Calculated properties

ordered AgIn0.5Ga0.5S2 [I-4, No. 82] / r²SCAN with HSE06 band edges / depth of the n-type pinning level below EC 0.19 eV
Sr4RhTaO8 [Cmmm, No. 65] / r²SCAN with HSE06 band edges / depth of the n-type pinning level below EC 1.37 eV